Computed values

## clean GaAs(110) surface, etch step CH3F(g) → CH3 (on 1 As) + F (on 1 Ga) (CH3F breaking its C-F bond), 1.35 nm² slab model
HSE06-D3(BJ)//r2SCAN+rVV10 results
remark: not checked against measurements
initial-state adsorption energy E$_{ad}$ (negative for binding): -0.39 eV
reaction energy ΔE$_{r}$ (product relative to isolated reactants): -1.48 eV

## wurtzite GaN [#186], defect pair of P at the N position and interstitial N, charge 0, spin 1/2, about Cs symmetry, nucleus: Ga with 4 N at 1.93 to 1.96 Å, 5.07 Å from the atom with the most spin, mean of 2 alike
HSE06 results
remark: the isotropic part lacks core polarization
isotropic hyperfine parameter a(⁶⁹Ga): 23.8 MHz
Ga-69 dipolar hyperfine constant A$_{dip}$ (A∥ = A$_{iso}$ + 2A_dip): 1.93 MHz

## bare monoclinic ZrO2(001), ordered monolayer of the amine C4H11N (R-NH2 → RNH2*, R = butyl), 3.73 molecules per nm², 1 per cell
r2SCAN+rVV10 on rev-vdW-DF2 geometries results
remark: not checked against measurements; the surface may rebuild to a lower form
grafting energy per molecule from the vapour onto the ungrafted surface (favourable when negative): -1.83 eV

## interfacial diffusion of Mo at the Cu(111)/β-Si$_{3}$N$_{4}$(0001) coincidence interface, near-coincidence 9:1 cell, rotated through 0°, Si$_{3}$N$_{4}$ layer under -0.3% and -0.3% in-plane strain
RPBE results
remark: the same calculation in r2SCAN missed its lab check; an idealized interface
E$_{m}$(Mo_Cu–V_Cu) along [-101]: 0.94 eV
E$_{m}$(Mo_Cu–V_Cu) along [1-21]: 0.94 eV
migration energy of the Mo interstitial or interstitialcy along [-101]: 1.73 eV
migration energy of the Mo interstitial or interstitialcy along [1-21]: 1.73 eV